Calculated properties

formula	case	functional	stretched B-O bond length in the TS geometry (bond breaking) [Å]	abs(ν_imag) at the TS, rigid slab [1/cm]	net atomic Bader charges summed over the adsorbate in the transition state [e]	ΔE_ZPE‡ for the forward reaction [eV]
the reaction BH2OH* → BH2* + OH* on Mo(321)	-	rev-vdW-DF2	2.05	330	-1.04	-0.06
BO(ads) → B(ads) + O(ads) on γ-TiAl(110) (Al-terminated)	-	rev-vdW-DF2	2.16	157	-3.09	-0.04
BOC(CH3)(CHC(CH3)(O))_ad → acac_ad + B_ad on nickel (111)	acac: acetylacetonate	rev-vdW-DF2	2.25	171	-0.63	-0.05
BH2OC(CH3)(CHC(CH3)(O))* → acac* + BH2* on Ru(10-15)	acac: acetylacetonate	rev-vdW-DF2	1.97	280	-0.86	-0.09
BO* + * → B* + O* on Si-terminated TaSi2(10-12), with * a surface site	-	rev-vdW-DF2	2.12	203	-2.78	-0.03